First-principles data

With r2SCAN+rVV10, we obtain for a sheet of WSeTe [P63mc] (3 layers) (remark: doubtful) an electron affinity (EA) of 5.47 eV.